With rev-vdW-DF2 + harmonic transition-state theory, we obtain for outward diffusion of O at the Pt(111) surface (2.1 O atoms/nm², from its most stable site up to 2.15 Å deep to that on the surface) a base-10 logarithm of the rate constant in s⁻¹ at 200 °C of 5.2, a base-10 logarithm of the rate constant in s⁻¹ at 300 °C of 6.6 and a base-10 logarithm of the rate constant in s⁻¹ at 400 °C of 7.6.
With transition-state theory on r2SCAN-D4//PBE0-D3(BJ) with Lindemann falloff, we obtain for the gas-phase reaction Al(N(CH3)2)2I → AlH(N(CH3)2)I + CH3NCH2 (remark: the same calculation in ωB97M-V missed its lab check on main-group rates; the saddle lies below the separated products) a log₁₀ of the unimolecular rate constant k_uni (s⁻¹) at 300 °C in 100 Pa of N2 of -1.0.
Calculations on inward diffusion of H at the Ru/Si-terminated CsCl-type RuSi(110) surface (1.4 H/nm², most stable surface site → most stable subsurface site within the top 2.15 Å, no tunneling correction) with rev-vdW-DF2 + harmonic transition-state theory (remark: not checked against measurements) yield a base-10 logarithm of the rate constant in s⁻¹ at 200 °C of 1.2, a base-10 logarithm of the rate constant in s⁻¹ at 300 °C of 3.3 and a base-10 logarithm of the rate constant in s⁻¹ at 400 °C of 4.7.
With transition-state theory on r2SCAN+rVV10, we obtain for the reaction Ge-O + H2 → Ge-H + H-O of one molecule with one Ge-O bond in amorphous GeO2 (at one 1.77 Å bond picked for a low transition state and for a low product, with the attacked Ge bonded to 4 O, and the leaving O to 2 Ge at an angle of 114° to the bond) (remark: not checked against measurements; a learned potential made the glass; may be several orders of magnitude too high; reducing the cations instead may be far more favourable; no tunnelling or back reaction) a log10 of the rate constant in s⁻¹ from the pre-reaction complex at 25 °C of -6.6 and a reaction rate per bond at 25 °C in equilibrium with a gas reservoir at 1 bar (log10 of the value in s⁻¹) of -16.7.